* monoclinic Mg3Zn5SSe7 [Pm], ε_biax = -3% in the (010) plane: PBE0@PBE calculated band gap Eg 3.31 eV
* HfTiVN3 [P3m1], +1.6% biaxial strain in the (11-20) plane, other dimensions held: DFT (PBE) (remark: doubtful) calculated band gap Eg 0.00 eV